PBEsol on HSE06 geometries run on Si, platinum–tin complex (Pt_{Si}–Sn_{Si}), q = +1, S = 1/2, approximate Cs symmetry finished: net spin on all the Pt atoms = 0.15 electrons, net spin on all the Si atoms = 0.84 electrons, net spin on all the Sn atoms = 0.01 electrons